Simulation summary

1. an Al vacancy near the interface of Al2O3 on Al0.25Ga0.75N(0001), 3.4 Å into the Al0.25Ga0.75N from interface 1, the Ga face, (0001), of Al0.25Ga0.75N against Al2O3, at a site bonded to 4 N: HSE06 (remark: one site in one model; this method missed its lab check) isotropic HFCC (14N) of the atom with the largest spin population, charge state 0 10.7 MHz
2. N on O's site with added F near the interface of amorphous SiO2 on amorphous InGaZnO4, 1.3 Å into the amorphous InGaZnO4 from interface 1: HSE06 (remark: one site in one model; its depth differs with its charge; this method missed its lab check) isotropic HFCC (14N) of the atom with the largest spin population, charge state +3 16.8 MHz
3. an O vacancy with 2 N in place of 2 O beside it near the interface of amorphous HfO2 on amorphous In2O3, 5.4 Å into the amorphous HfO2 from interface 1: HSE06 (remark: one site in one model; involves a charge at which two N have bonded as N2 or its anion; the defect moves or rebonds away from this site; this method missed its lab check) isotropic HFCC (14N) of the atom with the largest spin population, charge state +5 5.6 MHz
4. Ga vacancy (V_Ga) near the heterojunction of pseudomorphic Al<sub>0.25</sub>Ga<sub>0.75</sub>N with GaN(0001), in GaN, 3.6 Å from interface 1 (GaN (0001), Ga face, against Al<sub>0.25</sub>Ga<sub>0.75</sub>N), 4 N neighbours: HSE06 (remark: one site in one model; the defect moves or rebonds away from this site; this method missed its lab check) isotropic HFCC (14N) of the atom with the largest spin population, charge state +2 66.3 MHz